First-principles data

compound, case, theory, remark, μ(Ni solute) [Bohr magnetons]
Ni at the (221)[1-10] Σ9 STGB of fcc Rh, "substituting for Rh, 2.31 solute atoms per nm²", PBEsol, the functionals differ on the solute's moment, 0.00